formula; symmetry; system; method; remark; result
zinc blende GaN with Zn on 4.17% of the cation sites and Ta on 2.08% of the cation sites; -; stress-free, one quasi-random Ga45Zn2TaN48 cell; r²SCAN; not checked against measurements; lattice constant a 4.512 Å
supported copper cluster of 3 atoms on uncovered CoSi2(111) (Si-Co-Si trilayer-terminated); -; most stable of the structures adsorbed flat; r2SCAN+rVV10; -; "shortest Cu-Cu distance within the cluster 2.60 Å; shortest distance to a surface Co atom 2.30 Å; net Bader charge on the cluster 0.09 e; net Hirshfeld spin moment on the cluster 0.0 μB; adhesion energy against the free cluster frozen in this shape (positive if bound) 9.85 eV"
Pca2₁ Hf0.5Zr0.5O2 with 18.8% Fe on cation sites, compensated by vacancies on 4.69% of O sites; -; relaxed lattice parameters and positions (zero stress), one Hf13Zr13Fe6O61 SQS, no configurational averaging; r²SCAN; an electronic state is unsure; "mean static permittivity (at fixed strain) 25.1; static permittivity along the long axis a (at fixed strain) 22.4; static permittivity along b (at fixed strain) 26.2; static permittivity along the polar axis c (at fixed strain) 26.5"
the reaction Ta(Cp)* → Ta(cyclo[CCHCHCHCH])* + H* on Al-terminated Al3Ta(110); -; -; r2SCAN+rVV10//rev-vdW-DF2; this method puts whole depositions too far uphill; reaction energy (each species adsorbed separately) 0.97 eV
gaseous borazine⁺; -; doublet, cation of: borazine; ωB97X-D3(BJ); -; "least positive Hirshfeld charge on one BH group 0.28 e; most positive Hirshfeld charge on one BH group 0.29 e; least positive Hirshfeld charge on one NH group -0.04 e; most positive Hirshfeld charge on one NH group 0.22 e; lowest Hirshfeld spin population on one BH group 0.02; highest Hirshfeld spin population on one BH group 0.05"
clean tungsten (110) surface; -; "reaction AlMe2(OiPr) → AlC4H10O* + CH3* (AlMe2(OiPr) = isopropoxodimethylaluminium) at a full inhibitor layer of aniline (bound by aniline → C6H6N* + ½ H2; 2.0 per nm²), 1.48 nm² supercell"; optB88-vdW//r2SCAN+rVV10; "not checked against measurements; a higher saddle may lie on the way"; "transition-state energy (relative to the separated reactants) -1.30 eV; activation barrier (from the adsorbed state) 0.16 eV; shift of the transition-state energy by the inhibitor (inhibited less uninhibited surface, each at its best site) 1.24 eV"
amorphous Si3N4 film surface with NH2 and NH site densities of 4.3 and 4.3 nm⁻², respectively; -; "reaction N-H* + MoO2Br2 → N-MoO2Br* + HBr at a full inhibitor layer of acetylacetone (enol) (bound by Hacac + NH2* → C5H7O2* + NH3; 3.4 per nm²), supercell area 1.16 nm², p_gas = 10 Pa"; transition-state theory on rev-vdW-DF2//r2SCAN+rVV10; "not checked against measurements; a higher saddle may lie on the way; an unconfirmed saddle; its edge-sharing tetrahedra may be unusually reactive; one patch of a glass that a learned potential made; the slab has a lower form; with estimated vibrations"; "Arrhenius activation energy of the reaction from the adsorbed state (400 °C) 2.45 eV; log10 of the rate constant of the reaction from the adsorbed state in s⁻¹ (400 °C) -5.1; log10 of the reaction probability per collision (400 °C) -16.5"
aqueous half-reaction [IrCl5(H2O)]⁻ + e⁻ ⇌ [IrCl5(H2O)]²⁻; -; -; ωB97M-V/C-PCM//B3LYP-D4 with no outer waters and a literature proton hydration energy; the same calculation in ωB97M-V/SMD missed its lab check; standard reduction potential vs SHE 1.62 V
SiICH3(ads) on Si-terminated WSi2(112), tetragonal phase; -; -; r2SCAN+rVV10//rev-vdW-DF2; the same calculation in rev-vdW-DF2 missed its lab check; formation energy (against CH4(g), SiH4(g), HI(g) and H2(g)) -1.60 eV
near-interface trivalent silicon (two N back bonds, one O back bond), Si2N2O on Si(001); -; 3.5 Å into the amorphous Si2N2O from interface 1, total charge 0, reaction: Si• + H2O → Si-OH + H; LC-ωPBE; "one path at one site in one model; the released atom ends up bonded, not free; not checked against measurements"; "energy of the initial state relative to the neutral dangling bond alone and H2O in the gas 0.04 eV; energy of the transition state relative to the neutral dangling bond alone and H2O in the gas 1.24 eV; energy of the final state relative to the neutral dangling bond alone and H2O in the gas 0.01 eV"
nitrogen incorporated in place of oxygen in an amorphous InGaZnO4 network quenched at 3 kelvin per picosecond; -; E_F = CBM, chemical-potential references ½N2, ½O2; HISS; "a learned potential made the glass; not checked against measurements, and a related check on crystals missed"; "standard deviation over sites of the formation energy (charge +1) 0.40 eV; standard deviation over sites of the formation energy (charge -1) 0.30 eV"
one H2 molecule on free-standing graphene with a divacancy; -; -; transition-state theory on r2SCAN+rVV10; "not checked against measurements; the molecule can also react with the sheet; rough, by a factor of ten or more; no tunnelling"; "log10 of the rate of crossing the barrier through the sheet in s⁻¹ (per opening, from the gas at 1 bar, 25 °C) -71.1; log10 of the prefactor for crossing the barrier through the sheet in s⁻¹ (per opening, from the gas at 1 bar, 25 °C) 2.1; log10 of the rate of crossing the barrier through the sheet in s⁻¹ (per opening, from the gas at 1 bar, 400 °C) -28.0; log10 of the prefactor for crossing the barrier through the sheet in s⁻¹ (per opening, from the gas at 1 bar, 400 °C) 4.4"
Ta (tantalum metal); P42/mnm, #136; Ru in solid solution; optB86b-vdW on r2SCAN geometries; the same calculation in r2SCAN missed its lab check; equilibrium activation energy of diffusion as an interstitial, from its most stable site 4.21 eV
gaseous Co(NH2); -; name: amidocobalt; ωB97X-D3(BJ); -; "harmonic wavenumber (mode 1 of 6 in ascending order) 388 cm-1; harmonic wavenumber (mode 2 of 6 in ascending order) 635 cm-1; harmonic wavenumber (mode 3 of 6 in ascending order) 660 cm-1; harmonic wavenumber (mode 4 of 6 in ascending order) 1548 cm-1; harmonic wavenumber (mode 5 of 6 in ascending order) 3534 cm-1; harmonic wavenumber (mode 6 of 6 in ascending order) 3611 cm-1"
tetragonal (P42/nmc) Hf0.5Zr0.5O2 with Gd on 6.25% of the cation sites and compensating vacancies on 1.56% of the O sites; -; stress-free, one quasi-random Hf15Zr15Gd2O63 cell; GGA-PBEsol; the same calculation in r2SCAN+rVV10 missed its lab check; energy relative to the polar Pca21 phase 14.7 meV per formula unit
reaction RuO(Cp)* → RuO* + (Cp)* on Ru(10-15); -; -; harmonic transition-state theory on r2SCAN+rVV10//rev-vdW-DF2; "the same calculation in rev-vdW-DF2 missed its lab check on barriers; the barrier may be too low, as DFT didn't follow the whole path"; "log10 of the forward rate constant in s⁻¹ (200 °C) 9.7; log10 of the forward rate constant in s⁻¹ (300 °C) 10.3; log10 of the forward rate constant in s⁻¹ (400 °C) 10.7; log10 of the backward rate constant in s⁻¹ (300 °C, per site at unit coverages) 6.3"